Simulation summary

AlGaIn₂N₈Sc₄ (space group Cm) was studied in PBE (remark: doubtful: it includes the strain energy of another functional's geometry), where its ΔH_mix relative to Sc₄In₃AlN₈ (Cm) and Sc₄Ga₃AlN₈ (Cm) equals 5.042 meV atom⁻¹.